Computed values

When TaMo$_{3}$ (space group Fm$\bar{3}$m) is calculated with SCAN+rVV10, the DOS near E$_{F}$ (about ±0.2 eV) is 0.487 states/eV per atom and the average v$_{F}$ is 7.206 10⁵ m/s.